Simulation summary

r2SCAN meta-GGA predicts that Sc₃NiCu₂ (P4/mmm) (lattice parameters set to Sc₃NiZn₂ values) has a density of states within about 0.2 eV of the Fermi level of 0.707 states/eV per atom, a Drude plasma energy (mean over directions) of 5.150 eV, a Drude plasma energy (in the basal plane) of 5.536 eV, a Drude plasma energy (along c) of 4.273 eV, a resistivity times mean free path, ρλ (mean over directions) of 9.639 10⁻¹⁶ Ω m² and a resistivity times mean free path, ρλ (in the basal plane) of 8.672 10⁻¹⁶ Ω m².

r2SCAN meta-GGA predicts that Ba₂Y₂LiAg₃ (I4mm) (-0.5% uniaxial strain parallel to [001]) has a density of states within about 0.2 eV of the Fermi level of 0.878 states/eV per atom, an energy relative to the unstrained cell of 0.083 meV/atom and a uniaxial stress, positive in tension of -0.204 GPa.

r2SCAN meta-GGA predicts that InAl₅ (Pmmm) (remark: doubtful) has a density of states within about 0.2 eV of the Fermi level of 0.359 states/eV per atom.

r2SCAN meta-GGA predicts that Hg2PtCu3 (P-3m1) has a density of states within about 0.2 eV of the Fermi level of 0.308 states/eV per atom.

HSE06+D3(BJ) predicts that 3R-TaS₂ (R3m) (under uniaxial strain of -3% in the [0001] direction, other dimensions fixed) has a density of states within about 0.2 eV of the Fermi level of 0.583 states/eV per atom, a mean Fermi velocity of 3.552 10⁵ m/s, an energy relative to the unstrained cell of 4.883 meV/atom and a uniaxial stress, positive in tension of -2.990 GPa.

r2SCAN meta-GGA gives BaYIn₂ (P4/mmm) a density of states within about 0.2 eV of the Fermi level of 0.641 states/eV per atom and a mean Fermi velocity of 4.840 10⁵ m/s.

r²SCAN+D3(BJ)-ATM predicts that Zr₃Ti₃C₄ (C2) has a density of states within about 0.2 eV of the Fermi level of 0.587 states/eV per atom.

DFT (PBEsol) predicts that Pb₂FeWO₆ (Fm3̄m) (lattice parameters set to Ba₂FeWO₆ values) has a density of states within about 0.2 eV of the Fermi level of 0.249 states/eV per atom, a spin polarisation near the Fermi level of -99.98 % and a largest spin moment on one atom of 3.626 μB.